First-principles data

With PBE0-D3(BJ), we obtain for the gas-phase reaction AlMe2Cl → AlMe2 + Cl (remark: not checked against measurements) a BDE_298 of 500.5 kJ mol⁻¹ and a reaction entropy at 298 K and 1 bar of 127 J/(mol K). With DD-PBE0, we obtain for nitrogen incorporated in place of oxygen in an amorphous oxide of In, Ga and Zn in the atomic ratio 2:1:1 (at an O site with original In–O bond lengths of 2.02, 2.06 and 2.12 Å) (remark: a learned potential made the glass; not checked against measurements, and a related check on crystals missed; one site in one model) a (−/+) defect level below the bottom of the conduction band of 0.84 eV and a (−/+) defect level above the top of the valence band of 2.14 eV. With r2SCAN ΔSCF, we obtain for Ga-site Zn (ZnGa) in GaN (charge -1, atom: Ga with 4 N at 1.91 to 1.96 Å, 3.2 Å from the defect) (remark: such values missed their lab check, which had only other elements) a Ga 2p core-electron binding energy shift (ΔCEBE) relative to the pristine lattice of -0.50 eV, an initial-state term of ΔE$_{B}$(Ga 2p) (defective minus perfect crystal) of -0.49 eV and a final-state term of the Ga 2p CLS (referenced to the defect-free bulk) of -0.01 eV. With transition-state theory on ωB97M(2)//PBE0-D3(BJ), we obtain for the gas-phase reaction Ba(NEt2)2 → BaH(NEt2) + EtN=CHMe (remark: not checked against measurements; the saddle lies below the separated products) a base-10 logarithm of the high-pressure limiting rate constant (in s⁻¹) at 200 °C of 2.4, a base-10 logarithm of the high-pressure limiting rate constant (in s⁻¹) at 300 °C of 4.7 and a base-10 logarithm of the high-pressure limiting rate constant (in s⁻¹) at 400 °C of 6.0.